Compound & Space group & System & Theory & Remark & Result \\
\hline
tetragonal AgCu₂Se₄Ta & P4̄2m, tetragonal & Mg substitutional on Cu (Mg_{Cu}) & DD-RSH-CAM & further charges may be stable & (+1/0) CTL above the VBM 1.99 eV; (+1/0) CTL below the CBM 0.82 eV \\
rhombohedral Al₂MgSe₄ & R3̄m, rhombohedral & Se self-interstitial (Seᵢ) & r2SCAN+rVV10 with HSE06 band edges & further charges may be stable & no. of unpaired electrons for defect charge 0 0.00; no. of unpaired electrons for defect charge -1 1; no. of unpaired electrons for defect charge -2 0.00 \\